DFT results

1. tetragonal rutile SnO2, nearest-neighbor Nb_{Sn}–Zn_{Sn} pair, charge +1, spin 1, about C1 symmetry: DD-PBE0 on HSE06 geometries net spin on all the Nb atoms 0.00 electrons, net spin on all the O atoms 2.04 electrons, net spin on all the Sn atoms -0.03 electrons, net spin on all the Zn atoms 0.00 electrons